Computed values

compound; space group; system; theory; remark; result
Sc2GaAl2P5; Imm2; -; SevenNet-0 (machine-learned potential); without LO-TO splitting; maximum zone-center phonon frequency (no LO-TO splitting) 382 cm⁻¹
Nb3AsP2; Cm; Cm order with 42% unlike pairs; PET-OMAD-S (machine-learned potential); -; lowest zone-center optical phonon frequency (negative if imaginary) 113.3 cm⁻¹
orthorhombic GeSnO₃; Amm2; -; DFT-PBEsol; -; ΔEf -1.32 eV per atom
rutile MoO2; P42/mnm; -3% uniaxial strain along [110], other dimensions held; DFT-PBE; -; "mean nearest-neighbour distance 1.987 Å; minimum distance from Mo to its nearest neighbors 1.960 Å; distance from molybdenum to the furthest atom in its first coordination sphere 2.052 Å"
In4GaSb5; R3m; at 6 GPa; PET-OMat-S (machine-learned potential); -; volume 31.2 Å3/atom
orthorhombic ordered W₀.₅Mo₀.₅O₃; Imma; (001) biaxial strain, ε = -1.5%; DFT (r2SCAN); -; volume 13.9 Å3/atom
monoclinic Ni₂PtCo; C2/m; -; DFT-PBE; -; "a-axis length 8.502 Å; b 2.632 Å; c-axis lattice parameter 4.474 Å; volumetric mass density 12.54 g/cm³; mean nearest-neighbour distance 2.531 Å; β (conventional cell) 100.6 degrees"
trigonal KAgCl₂ (potassium dichloroargentate); P3̄m1; constrained to the RbAgCl₂ lattice; DFT-PBE; -; electron effective mass 0.40 m₀